Crystal & Symmetry & System & Theory & Remark & Result \\
\hline
bare Rh(111) slab & - & C atom (in CO; bonded to O, and to 3 Rh of the surface) of the adsorbed product of the step CoCp(CO)2 → Co(C5H5)(CO)* + CO*, at a coverage of 1.01/nm² & r²SCAN ΔSCF on r²SCAN+rVV10 geometries & its lab check passed, but had no case like this; the product may have lower forms & core-level C 1s binding energy (from the Fermi level, calibrated to one measured line) 285.27 eV \\
C15 TaV$_2$ & No. 227 & structure optimized with r2SCAN & HSE06 + Boltzmann transport with a constant mean free path & the same calculation in r2SCAN missed its lab check & apparent carrier density from the size of the mean Hall coefficient at 295 K 1.62 ×10²² cm⁻³; Hall mobility at 295 K per nm of mean free path 3.60 cm²/(V s) \\
amorphous sp²-BN & - & one H2 molecule, single-cell bottleneck in a ring containing 9 boron and 9 nitrogen atoms, center-to-nearest-atom distance 2.15 Å in the pristine glass, closest approach 1.96 Å between H and N & transition-state theory on r²SCAN+rVV10 & not checked against measurements; the glass is a bond-switching model; for the intact gas, which may also react with the glass; uncertain by an order of magnitude or more; a real film may be far more permeable & log10 of the permeability in mol/(m s Pa) (that cell's, dilute gas, 25 °C) -22.2; log10 of the permeability in mol/(m s Pa) (that cell's, dilute gas, 200 °C) -18.8; log10 of the permeability in mol/(m s Pa) (that cell's, dilute gas, 400 °C) -17.1 \\
bare (100) face of MgO & - & O atom (bonded to Mo, and to Mg of the surface; O-Mo 1.71 Å, O-surface Mg 2.18 Å) of intact adsorbed MoO2Cl2, at a coverage of 0.71/nm² & r²SCAN on r²SCAN+rVV10 geometries & a bond of the surface opens & Bader charge of O (ground state) -0.89 e \\